GaAlS3 (Pnma), (010) surface, 3.6 Å film
functional: vdW-DF2
calculated lowest direct band-gap energy E_dir: 2.512 eV

(100) Ga₆PAs₅ surface (C2), 11.9 Å slab
functional: HSE12
calculated lowest direct band-gap energy E_dir: 1.844 eV

Sn₂CdO₂Br₂ (C2/m), 2D form, 3 layers thick
functional: r²SCAN+rVV10
calculated lowest direct band-gap energy E_dir: 2.414 eV

AgRbS₃, (001)-oriented slab, slab thickness of about 10 Å, indexed in the ordered cell, S atoms nearest the surface replaced with Te
functional: vdW-DF2
calculated lowest direct band-gap energy E_dir: 1.411 eV